Computed values

With optB88-vdW//r2SCAN+rVV10, we obtain for the reaction Ru(chd)(CO)3 → Ru(chd)(CO)2* + CO* (Ru(chd)(CO)3 = tricarbonyl(1,3-cyclohexadiene)ruthenium) on clean Ru(0001) surface (1.01 nm² periodic slab model) (remark: r2SCAN+rVV10 missed its lab check on barriers) an activation barrier (from the adsorbed state) of 0.06 eV and a transition-state energy (relative to the separated reactants) of -3.23 eV.

With scalar-relativistic MP2, we obtain for an isolated pair of neutral C and Xe atoms (lowest electronic state found, classical scattering by the repulsive part of the potential, by centre-of-mass energy) (remark: not checked against measurements) a momentum-transfer cross section (at 100 eV) of 3.19 Å², a momentum-transfer cross section (at 300 eV) of 1.76 Å², a momentum-transfer cross section (at 1000 eV) of 0.814 Å² and a momentum-transfer cross section (at 3000 eV) of 0.349 Å².

With PBEsol ΔSCF on r2SCAN+rVV10 geometries, we obtain for a Cl atom (in ClMoO2; bonded to Mo, and to Ti of the surface) of reacted MoO2Cl2 (split into ClMoO2 (on Si and Ti) and Cl (on Ti)) on clean C54 TiSi2(001) surface (areal coverage of 0.64 per square nanometer) (remark: its lab check passed, but had no case like this; the thin slab distorts; the surface is metastable, as it has a lower form; other products may be lower) a core-level Cl 2p3/2 binding energy (from the Fermi level, calibrated to one measured line) of 199.19 eV.

Calculations on gaseous GeCl4⁺ (doublet, cation of: germanium tetrachloride) with ωB97X-D3(BJ) yield a shortest Ge-Cl distance (center to ligand) of 2.053 Å, a longest Ge-Cl distance (center to ligand) of 2.183 Å, a smallest Cl-Ge-Cl angle of 75 degrees and a largest Cl-Ge-Cl angle of 120 degrees.